Calculated properties

When interstitial H (H_i) in beta-Si3N4 (space group P63/m) (total spin moment of 0 μB in the +1 charge state and 1 μB in the 0 charge state, with a metastable structure in the +1 charge state) is calculated with DD-r2SCAN (remark: a lower electronic state was found; one charge is never the lowest (negative U); one vibration describes it poorly; from an extrapolated curve; such values missed their lab check), the Huang–Rhys factor in charge state 0, starting from the geometry of charge state +1 is 40. When a vacancy–Hf defect pair (V_O–Hf_Si) in low quartz (SiO2) (total spin moment of 0 μB in the +2 charge state and 1 μB in the +1 charge state, with a metastable structure in the +2 charge state) is calculated with DD-r2SCAN (remark: one charge is never the lowest (negative U); one vibration describes it poorly; such values missed their lab check), the Huang–Rhys factor in charge state +2, starting from the geometry of charge state +1 is 78, the effective phonon energy ħΩ in charge state +2, along the +2/+1 configuration coordinate is 50 meV, the Huang–Rhys factor in charge state +1, starting from the geometry of charge state +2 is 52, the effective phonon energy ħΩ in charge state +1, along the +2/+1 configuration coordinate is 27 meV and the emission FWHM at 0 K for electron capture in charge state +2 is 0.49 eV. We ran DD-r2SCAN on a C atom occupying an O lattice site (C_O) in m-HfO2 (on O bonded to 3 Hf at 2.08 Å on average, magnetization 1 μB per cell at charge +5 and 0 μB per cell at charge +4) (remark: it has rearranged away from the named sites; one charge is never the lowest (negative U); one vibration describes it poorly; from an extrapolated curve; such values missed their lab check) and found that its Huang–Rhys factor in charge state +5, starting from the geometry of charge state +4 is 65.